| Formula | Space group | System | Method | Remark | Result |
|---|---|---|---|---|---|
| LuGa4AlP6 | P3m1, trigonal | - | HISS | - | calculated electronic band gap 2.05 eV |
| Ir7In | Fm-3m, cubic | - | PET-OMat-S (machine-learned potential) | - | atomic volume 15.1 Å³ per atom |
| Sc5FeTe6 | P-31m | - | PET-OMat-S (machine-learned potential) | - | lowest zone-center optical phonon frequency (negative if imaginary) -63.06 1/cm |
| Ag2CuZn | P4mm, tetragonal | fixed Ir2CuZn cell | LDA | doubtful: it relaxed to a cell whose proportions differ from the given one's by over 8% | electronic density of states near the Fermi level (within about 0.2 eV) 0.242 states/eV per atom; mean magnitude of the group velocity on the Fermi surface 11.86 10⁵ m/s |